First-principles data

hexagonal Ru (P6$_{3}$/mmc), Al–Al solute pair (both atoms on Ru lattice sites), 96-site supercell
functional: r²SCAN
Al–Al distance in the lowest-energy configuration found: 5.05 Å